{"compound": "alpha-quartz SiO2", "system": "Al-N pair (Al_Si–N_O), charge-state-specific ground-state geometry", "method": "r²SCAN", "remark": "the pair may not be bound; not checked against measurements", "transition level above valence band (0/-1) [eV]": 2.24, "pressure coefficient of the transition level's height above the valence band (0/-1) [meV/GPa]": -13, "pressure coefficient of the transition level's depth below the conduction band (0/-1) [meV/GPa]": 106}
{"compound": "(100) surface of LiF", "system": "ligand transfer F* + SiBr(CH3)3 → Br* + SiF(CH3)3, which hands Br to a top Li atom (originally bonded to 5 F), periodic surface cell, 1.18 nm² in area", "method": "RPBE//r2SCAN+rVV10", "remark": "r2SCAN+rVV10 missed its lab check on barriers; the product has a lower form", "overall barrier (largest rise from any state to a later one, desorption included) [eV]": 1.86}
{"compound": "the gas-phase ligand exchange AlH(CH3)2 + BBr3 → AlH(CH3)Br + BBr2CH3", "method": "transition-state theory with Eckart tunneling on PW6B95-D3(BJ)//ωB97X-D3(BJ)", "remark": "not checked against measurements; overstated, as the saddle lies below the reactants", "log10 of the rate constant in cm³ molecule⁻¹ s⁻¹ (100 °C, high-pressure limit)": -15.7, "log10 of the rate constant in cm³ molecule⁻¹ s⁻¹ (200 °C, high-pressure limit)": -15.5, "log10 of the rate constant in cm³ molecule⁻¹ s⁻¹ (300 °C, high-pressure limit)": -15.4, "log10 of the rate constant in cm³ molecule⁻¹ s⁻¹ (400 °C, high-pressure limit)": -15.2}
{"compound": "4H-SiC", "system": "Ga-C pair (Ga_Si–C_i), 4H polytype, charge 0, Cs symmetry, local vibrational mode: the only one, mainly a stretch of C-C", "method": "r²SCAN", "harmonic wavenumber [cm-1]": 1809, "harmonic wavenumber (¹³C in place of ¹²C at the defect's C) [cm-1]": 1774, "harmonic wavenumber (¹³C in place of ¹²C at a C 1.28 Å from the defect's C) [cm-1]": 1774}
{"compound": "the aqueous cleavage of the Si-O bond of Si(OSiH3)F2-OSiH3 (a cluster model of SiO2) by water", "system": "1 further explicit water, in pure water, associative path", "method": "r2SCAN-D4/SMD//B3LYP-D4", "remark": "this method missed its lab check", "Gibbs energy of the product complex relative to the separated reactants (25 °C) [kJ/mol]": 20.9}
{"compound": "silicon dangling bond with one oxygen and two silicon neighbors close to the interface of a HfO2/SiO2 bilayer on Si(001) (model 2)", "system": "0.5 Å into the Si from interface 1, the upper (001) face of Si against SiO2, total charge -1, reaction: Si-H + H in a bond of the channel → bare Si + H2", "method": "HISS", "remark": "one path at one site in one model; the bonds that change differ from those named; an end point may not be fully relaxed; the reactants have a lower arrangement; the same calculation in HSE06 missed its lab check", "forward barrier [eV]": 1.42}
{"compound": "gaseous c-C4H6F2", "system": "name: 1,1-difluorocyclobutane", "method": "G0W0@ωB97X-D3(BJ)//ωB97X-D3(BJ)", "remark": "not checked against measurements", "binding energy of occupied level 13 (counted from the highest, with levels of like energy grouped) [eV]": 22.2, "binding energy of occupied level 14 (counted from the highest, with levels of like energy grouped) [eV]": 22.7, "binding energy of occupied level 15 (counted from the highest, with levels of like energy grouped) [eV]": 27.2, "binding energy of occupied level 16 (counted from the highest, with levels of like energy grouped) [eV]": 37.1, "binding energy of occupied level 17 (counted from the highest, with levels of like energy grouped) [eV]": 38.9}
{"compound": "hydroxylated monoclinic ZrO2(-111) surface (4.5 bridging OH/nm²)", "system": "C atom (bonded to 4 C) of intact adsorbed dicobalt hexacarbonyl tert-butylacetylene, coverage = 0.75/nm2", "method": "r2SCAN+rVV10", "remark": "at best metastable, as a reacted form is lower", "shortest bond length C-C [Å]": 1.50, "longest bond length C-C [Å]": 1.54, "height above the adsorbate-free surface's top heavy atom [Å]": 3.8}
{"compound": "HfSiO4", "space_group": "I4_1/amd", "system": "B-F pair (B_Si–F_O), charge state 0", "method": "r²SCAN", "Bader charge of O (one atom 1.6 Å from the defect's centre) [e]": -1.48, "Bader charge of O (mean over 2 atoms 1.9 Å from the defect's centre) [e]": -1.47, "Bader charge of Hf (one atom 2.5 Å from the defect's centre) [e]": 2.77, "Bader charge of O (mean over 2 atoms 3.0 Å from the defect's centre) [e]": -1.48, "Bader charge of Hf (one atom 3.1 Å from the defect's centre) [e]": 2.74, "Bader charge of O (mean over 2 atoms 3.2 Å from the defect's centre) [e]": -1.48}
{"compound": "amorphous Ga-Zn oxide (Ga:Zn = 1:5)", "system": "Zn atom (bonded to 4 O; 3.33 Å from the defect) at an O vacancy holding one H (charge -1; as H on metal; the missing O was bonded to 1 Ga and 3 Zn; nearest metals Zn at 1.6 Å, Zn at 2.2 Å, Zn at 2.2 Å, Ga at 2.3 Å and Zn at 3.3 Å)", "method": "r²SCAN", "remark": "not checked against measurements; a learned potential made the glass; it may ionize in a larger cell; metals trap two of the electrons, and in HSE06 such forms are almost never as stable as charge +1; without the cell's charged background, about 0.2 eV higher per unit of positive charge; with the core hole its sign may differ", "initial-state Zn 1s binding-energy shift (relative to its element's mean in the defect-free film) [eV]": -0.33, "initial-state Zn 1s binding-energy shift (relative to the same atom without the defect) [eV]": -0.02}
{"compound": "fluorinated β-Ga2O3(010), with 2.9 terminal F and 8.7 bridging F per nm²", "system": "etch step *GaF3 + HCl(g) → *GaF3-Cl + H (on 1 O), where Cl is shared with Ga (HCl splitting its H-Cl bond), 1.37 nm² cell", "method": "r2SCAN+rVV10", "remark": "not checked against measurements; the surface is metastable, as it has a lower form", "adsorption energy before reaction (negative if bound) [eV]": -0.76, "energy of the same dissociation (from the separated reactants to its lowest product found, which may be bonded otherwise than in the equation) [eV]": -1.10}
{"compound": "cubic Y2O3", "space_group": "Ia-3", "system": "Ge-Si pair (Ge_Y–Si_Y), charge 0, C1 symmetry, local vibrational mode: the highest of 4, mainly a stretch of O-Si", "method": "r²SCAN", "remark": "its lab check passed, but had no case like this", "isotope shift of the harmonic wavenumber (³⁰Si in place of ²⁸Si at the defect's Si) [cm-1]": -12.3, "isotope shift of the harmonic wavenumber (¹⁸O in place of ¹⁶O at an O 1.65 Å from the defect's Si) [cm-1]": -22.3}
{"compound": "asymmetric 69° grain boundary (-3 -7 5)/(3 -1 11) in L10 TiAl", "method": "RPBE", "remark": "not checked against measurements; sensitive to the k-points", "grain boundary energy [J/m²]": 1.12}
{"compound": "a single Na adatom on Cu(110)", "method": "r2SCAN+rVV10", "remark": "this method missed its lab check on metal adatoms", "adsorption energy from the free atom (negative if bound) [eV]": -2.110}
{"compound": "bare Nb(110)", "system": "reaction W(CO)6 → W(CO)5* + CO* (dissociative adsorption), 1.23 nm² cell", "method": "r2SCAN+rVV10", "zero-point correction to the adsorption energy before reaction [eV]": -0.09}
{"compound": "HfS2 (P-3m1) with P on 1.04% of the S sites (3.1×10²⁰ cm⁻³)", "system": "layered crystal in bulk form, neutral dopant superlattice, r2SCAN+rVV10 cell parameters of the undoped host, SOC excluded", "method": "LAK on r2SCAN+rVV10 geometries", "remark": "not checked against measurements", "calculated mean energy of the minority-spin impurity band in the gap (above the valence band edge) [eV]": 0.65, "calculated bottom of the minority-spin impurity band in the gap (above the valence band edge) [eV]": 0.63, "calculated top of the minority-spin impurity band in the gap (above the valence band edge) [eV]": 0.67, "filling of the minority-spin impurity band in the gap [%]": 0.0, "share on P of the minority-spin impurity band in the gap [%]": 35, "share on P's neighbors of the minority-spin impurity band in the gap [%]": 23}
{"compound": "gaseous YCl2(NEt2)", "system": "name: dichloro(diethylamido)yttrium", "method": "ωB97M-V//ωB97X-D3(BJ)", "Y 5s share of the extra electron's orbital in the rearranged anion [%]": 43, "Y 4d share of the extra electron's orbital in the rearranged anion [%]": 30, "share of the extra electron's orbital in the rearranged anion that lies outside the free atoms' occupied shells [%]": 24, "root-mean-square radius of the extra electron's orbital in the rearranged anion [Å]": 2.3}
{"compound": "hydroxylated MgO(111), with 13.1 bridging OH per nm²", "system": "etch step *Mg + *OH + HF(g) → *Mg-F + H2O(g) (HF turning OH into H2O), 0.91 nm² cell", "method": "r2SCAN+rVV10", "highest occupied level of the slab (before the step, relative to vacuum) [eV]": -3.82, "lowest unoccupied level of the slab (before the step, relative to vacuum) [eV]": -0.59, "highest occupied level of the slab (after the step, with any gaseous product gone, relative to vacuum) [eV]": -4.11, "lowest unoccupied level of the slab (after the step, with any gaseous product gone, relative to vacuum) [eV]": -0.82}
{"compound": "(100)-oriented silicon with 8.5 × 10¹⁴ fluorine atoms/cm² added to its bare p(2×2) asymmetric-dimer surface", "system": "one impact of a neutral 25 eV Ar atom, normal incidence, aim point 0.1 Å from the highest-lying Si, line–atom distances 0.78 Å (F, 1.4 Å above top) and 0.10 Å (Si, at top), 0 K slab, depth = distance below the highest host atom, negative when above", "method": "r2SCAN molecular dynamics", "remark": "one trajectory, not a mean", "kinetic energy of the projectile (at 93.5 fs) [eV]": 0.42, "kinetic energy of the projectile (at 178.2 fs) [eV]": 0.32, "kinetic energy of the projectile (at 262.2 fs) [eV]": 0.15, "kinetic energy of the projectile (at 387.8 fs) [eV]": 0.20, "kinetic energy of the projectile (at 471.2 fs) [eV]": 0.30}
{"compound": "amorphous mixed oxide of indium, gallium and zinc in the atomic proportions 5:1:6", "system": "O atom (bonded to 1 In and 3 Zn; 3.49 Å from the defect) at interstitial H (charge -1; as a hydroxyl; nearest metals Ga at 2.4 Å, In at 2.5 Å, Ga at 2.5 Å, Zn at 2.6 Å and Zn at 2.6 Å)", "method": "HSE06 on r2SCAN geometries", "remark": "such values missed their lab check; a learned potential made the glass; it may ionize in a larger cell; metals trap two of the electrons, and in HSE06 such forms are almost never as stable as charge +1; includes a lasting rearrangement of the glass", "quadrupole coupling C_Q of ¹⁷O [MHz]": -4.82}
{"compound": "hydroxylated monoclinic HfO2(-111), with 2.3 terminal OH, 2.3 bridging OH and 2.3 H2O per nm²", "system": "reaction O-H* + MoO2Cl2 → O-MoO2Cl* + HCl (first ligand exchange), 1.31 nm² cell", "method": "RPBE//r2SCAN+rVV10", "remark": "r2SCAN+rVV10 missed its lab check on barriers; other bonds change too; the saddle covers only part of the step", "activation barrier (from the adsorbed state) [eV]": 0.40, "transition-state energy (relative to the separated reactants) [eV]": 0.32, "reverse barrier (from an intermediate) [eV]": 0.58, "overall barrier (largest rise from any state to a later one, desorption included) [eV]": 0.40}
{"compound": "NO* → N* + O* step on HfSi(210) terminated by Si (axes b < c < a)", "method": "harmonic transition-state theory on RPBE//rev-vdW-DF2", "log10 of the forward rate constant in s⁻¹ (200 °C)": 8.4, "log10 of the forward rate constant in s⁻¹ (300 °C)": 9.3, "log10 of the forward rate constant in s⁻¹ (400 °C)": 9.9, "log10 of the backward rate constant in s⁻¹ (300 °C, per site at unit coverages)": -16.3}
{"compound": "NbAl3", "space_group": "I4/mmm", "system": "B trapped at a vacancy of Al, B at V_Al, lowest-energy of the inequivalent Al sites, CN = 4 Nb + 8 Al, E_f of V_Al included, μ_B from α-rhombohedral B, μ_Al from pure Al", "method": "r²SCAN", "remark": "not checked against measurements", "solution energy (without zero-point energy) [eV]": 1.95}
{"compound": "adsorbed Ni(CH2CHCH2) on the Si-terminated (111) surface of NiSi2 at a preadsorbed Si coverage of 7.8 atoms nm⁻²", "system": "slab area 1.15 × 10⁻¹⁴ cm² per cell", "method": "rev-vdW-DF2", "remark": "this method missed its lab check on clean surfaces; the surface itself rearranges", "formation energy (against Ni(s), CH4(g) and H2(g)) [eV]": 1.78, "change in adsorption energy from the clean surface (positive if weaker) [eV]": 0.14}